1. YIr3Zn2 (space group P6/mmm): r2SCAN meta-GGA iridium electric field gradient (V_zz) -25.8 ×10²¹ V/m², Ir quadrupolar asymmetry parameter η_Q 0.45, abs(C_Q) for Ir 509 MHz, maximum iridium nuclear quadrupole resonance (NQR) frequency 263 MHz
2. La2SiO4(CO3) (space group P-1), electrons: HSE06 + SOC S at carrier concentration 1e+18 cm⁻³ and T = 300 K -663 μV K⁻¹, S at carrier concentration 1e+19 cm⁻³ and T = 300 K -465 μV K⁻¹, S at carrier concentration 1e+20 cm⁻³ and T = 300 K -269 μV K⁻¹, S at carrier concentration 1e+21 cm⁻³ and T = 300 K -88 μV K⁻¹
3. Ir9FeCr2 (space group P4/mmm): r²SCAN + SOC Fe orbital moment for magnetization along the a axis 0.089 μB
4. AlLa3O (space group Cmcm): r²SCAN+rVV10 Al quadrupolar asymmetry parameter η_Q 0.47, oxygen electric field gradient (V_zz) -0.45 ×10²¹ V/m², O quadrupolar asymmetry parameter η_Q 0.35
5. monoclinic NaSbS2 (space group C2/c), Te(Sb) center: DD-RSH-CAM (+/−) thermodynamic transition level above the valence band edge 0.76 eV, (+/−) thermodynamic transition level below the conduction band edge 1.06 eV
6. Zn9Pt2La (space group I41/amd): r2SCAN meta-GGA platinum electric field gradient (V_zz) 13.3 ×10²¹ V/m², Pt quadrupolar asymmetry parameter η_Q 0.30
7. Mn6HfSi6 (space group P6/mmm): r²SCAN + SOC magnetic anisotropy energy density 0.046 MJ/m³, E_MAE 0.0080 meV per magnetic atom
8. Ba8BiP4 (space group C2/m): r²SCAN+rVV10 elastic constant C46 2.6 GPa